DFT results

[PBEsol] Ti4NiAl in I422: average volume per atom = 15.5 Å³ per atom
[AM05] BaRhGeSi2 in I4mm: average volume per atom = 19.5 Å³ per atom
[PBEsol] Nb3Al5As in C2: average volume per atom = 16.2 Å³ per atom
[MACE-MPA-0 (machine-learned potential)] CaCdZn3Se5 in Imm2: average volume per atom = 27.2 Å³ per atom
[PBEsol] Sc2AlN3 in Immm, [001] axis strained uniaxially by -0.5%: average volume per atom = 10.3 Å³ per atom
[GAM] TlPN2 in Fd-3m: average volume per atom = 13.4 Å³ per atom
[r2SCAN] Lu2Y2GaN5 in R-3m: average volume per atom = 13.1 Å³ per atom
[BEEF-vdW] Hf3Se4Te2 in P-3m1: average volume per atom = 29.1 Å³ per atom